Computed values

A zinc vacancy complexed with gallium on the zinc site (V_Zn–Ga_Zn) in InGaZnO4 in P2/m (with its cations ordered, net spin 1 μB at charge 0 and 0 μB at charge -1) was studied in HISS (remark: one charge is never the lowest (negative U); from an extrapolated curve; such barriers missed their lab check, and real ones can be far lower), where its classical barrier for hole capture at charge state -1 (configuration-coordinate diagram) equals 0.01 eV.
In on Zn's site next to a vacancy of Zn in wurtzite ZnO in P63mc (net spin 1 μB at charge 0 and 0 μB at charge -1) was studied in DFT-HSE06 (remark: from an extrapolated curve; such barriers missed their lab check, and real ones can be far lower), where its classical barrier for hole capture at charge state -1 (configuration-coordinate diagram) equals 0.06 eV.
Scandium incorporated on the hafnium sublattice (Sc_Hf) in hafnon (HfSiO4) (net spin 1 μB at charge 0 and 0 μB at charge -1) was studied in DD-r2SCAN (remark: the same atoms are lower as another defect; from an extrapolated curve; such barriers missed their lab check, and real ones can be far lower), where its classical barrier for hole capture at charge state -1 (configuration-coordinate diagram) equals 0.00 eV and its nonradiative hole capture barrier in the Marcus approximation, charge state -1 before capture equals 0.01 eV.
Within DD-r2SCAN, an oxygen vacancy complexed with tin incorporated on the gallium sublattice (V_O–Sn_Ga) in beta-Ga2O3 (on the Ga site with 4 O neighbours at a mean 1.84 Å and the O site with 3 Ga neighbours at a mean 1.91 Å, net spin 1 μB at charge +2 and 0 μB at charge +1, in a metastable form at charge +2) (remark: one charge is never the lowest (negative U); the pair isn't bound at some charges; such barriers missed their lab check, and real ones can be far lower) is found to have a height of the crossing point above the initial-state minimum in the configuration coordinate diagram, electron capture at q = +2 of 1.49 eV and a Marcus barrier height for electron trapping at the defect with charge +2 of 1.57 eV.
Within DFT-HSE06, a silicon vacancy complexed with titanium incorporated on the silicon sublattice (V_Si–Ti_Si) in 4H-SiC (on the hexagonal site of Si and the quasi-cubic site of Si, net spin 2 μB at charge -2 and 1 μB at charge -3) (remark: from an extrapolated curve; such barriers missed their lab check, and real ones can be far lower) is found to have a height of the crossing point above the initial-state minimum in the configuration coordinate diagram, electron capture at q = -2 of 0.03 eV.
Within DFT-HSE06, tellurium incorporated on the oxygen sublattice (Te_O) in c-In2O3 (net spin 0 μB at charge +6 and 1 μB at charge +5, in a metastable form at charge +6) (remark: it has rearranged away from the named sites; a lower state was found; one charge is never the lowest (negative U); an unsure charge correction; one vibration describes it poorly; from an extrapolated curve; such barriers missed their lab check, and real ones can be far lower) is found to have a height of the crossing point above the initial-state minimum in the configuration coordinate diagram, electron capture at q = +6 of 0.12 eV and a Marcus barrier height for electron trapping at the defect with charge +6 of 0.04 eV.
A nitrogen interstitial defect complexed with titanium incorporated on the hafnium sublattice (N_i–Ti_Hf) in baddeleyite-type HfO2 (net spin 0 μB at charge +1 and 1 μB at charge 0, in a metastable form at charge +1) was studied in HISS (remark: a lower electronic state was found; one charge is never the lowest (negative U); such barriers missed their lab check, and real ones can be far lower), where its height of the crossing point above the initial-state minimum in the configuration coordinate diagram, electron capture at q = +1 equals 2.38 eV and its Marcus barrier height for electron trapping at the defect with charge +1 equals 1.63 eV.
Gold incorporated on the germanium sublattice (Au_Ge) in rutile GeO2 (net spin 0 μB at charge +1 and 1 μB at charge 0, in a metastable form at charge 0) was studied in DFT-r2SCAN (remark: the carrier changes its orbital on the way; from an extrapolated curve; such barriers missed their lab check, and real ones can be far lower), where its height of the crossing point above the initial-state minimum in the configuration coordinate diagram, electron capture at q = +1 equals 0.01 eV.